Simulation summary

## La2NiO4 (I4/mmm), +1.8% shear strain between [100] and [001]
PBEsol+DMFT results
remark: not the ground state
theoretical energy gap: 0.94 eV
observed: unstrained La2NiO4 (K2NiF4 type, I4/mmm): band gap = 4.0 eV

## Na6CuS4 (P6_3mc)
r2SCAN results
mean atomic volume: 20.8 Å3/atom

## Li2FeBr5 (Cm)
MACE-MPA-0 (machine-learned potential) results
mean atomic volume: 29.9 Å3/atom

## wurtzite magnesium selenide, -1.5% uniaxial strain along [11-20]
PBEsol results
mean atomic volume: 26.0 Å3/atom

## Pb4SrTe5 (R-3m), +1.6% biaxial strain in the (0001) plane, other dimensions held
r2SCAN results
theoretical direct gap Eg,dir: 1.342 eV

## Ti2VReS8 (Imm2)
TASK results
N(E) within ~0.4 eV of EF: 0.289 states/eV per atom

## LiTiPtGa (P4/nmm)
PBEsol results
mean atomic volume: 14.7 Å3/atom

## Nb2WSi3C6 (P3m1)
PBEsol+DMFT results
largest lasting magnetic moment of any d shell in the paramagnetic regime: 0.061 μB
maximum short-time (τ = 0) d-shell moment: 1.664 μB
QP mass enhancement: 1.030

## Ba2CdPBi (Cmc2_1)
HSE06 results
theoretical energy gap: 0.90 eV

## La4PdAuSn8 (Cm)
MACE-MPA-0 (machine-learned potential) results
remark: without LO-TO splitting
ω_max(Γ): 193 cm⁻¹

## HfSn2S6 (C2/m)
r²SCAN+D3(BJ) results
formation energy from the elements: -0.98 eV atom⁻¹

## CaAg2Si2 (I4/mmm), -2.4% biaxial strain in the (100) plane
HSE06 results
theoretical energy gap: 0.00 eV

## Ni6BBi2 (Fm-3m)
r2SCAN results
N(E) within ~0.2 eV of EF: 0.787 states/eV per atom

## Mg3S2Se (P6_3mc), at 2 GPa
r2SCAN results
theoretical direct gap Eg,dir: 3.737 eV

## ordered Hf0.2Ti0.8N (Immm)
PET-OMat-S (machine-learned potential) results
mean atomic volume: 10.1 Å3/atom

## C2H2N2S (Pnma)
B3PW91 results
theoretical direct gap Eg,dir: 3.571 eV